Calculated properties

formula	space group	method	result
C12H20Cl2ORuS	P-1	r2SCAN+rVV10	electron density-of-states effective mass 5.3 mₑ; 300 K effective density of conduction-band states N_C 3.1e+20 per cm³; E_CB2 − E_CB1 0.11 eV; m_h 13 mₑ; hole density-of-states effective mass 7.7 mₑ; valence band effective density of states N_v at room temperature 5.3e+20 per cm³
CsEuW2O8	C2/c	r2SCAN	distance between the nearest tungsten and oxygen atoms 1.77 Å; distance between the nearest europium and oxygen atoms 2.36 Å; distance between the nearest cesium and oxygen atoms 2.96 Å
CsTl2Bi2Cl9	P-3m1	r2SCAN shifted to the HSE06 gap with spin–orbit coupling	n_∞ 2.08; high-frequency relative permittivity 4.31; real part of the complex refractive index at 589 nm 2.21; double refraction at long wavelengths 0.039; Δn at 589 nm 0.046; direct optical absorption onset E_onset at 1 μm⁻¹ 2.73 eV
LaMgAuIn	F-43m	r2SCAN	incompressibility 64 GPa
Sc2NbGe2	P4/mbm	r2SCAN	ρλ product along the least favorable axis 104 ×10⁻¹⁶ Ω m²
Sr4Y2Cu4Fe2O15	Fmmm	r2SCAN+U	E_form -2.2 eV atom⁻¹
NaAlW2O8 (sodium aluminum tungstate)	C2/c	r2SCAN	incompressibility 44 GPa
SrAu6Ge2	C2/m	r2SCAN	optical absorption per unit volume of a small spherical particle in water between 400 and 700 nm 19 μm²/μm³; optical absorption per unit volume of a small spherical particle in water between 700 and 1350 nm 4.7 μm²/μm³